First-principles data

Crystal  System  Functional  Remark  Adsorption energy before reaction (negative if bound) [eV]  Reaction energy (from the separated reactants to the product) [eV]  Reaction energy (from the separated reactants to the product, at the best site found) [eV]
OH-terminated SiO₂(101) (α-cristobalite, single silanols, 4.9 OH nm⁻²)  etch step (*O)3SiF + HF(g) → (*O)2SiF2 + *OH (HF breaking the Si-O back bond; biaxially strained by -2%), cell area 1.57 nm²  rev-vdW-DF2//r2SCAN+rVV10  not checked against measurements  -0.64  0.19  -0.39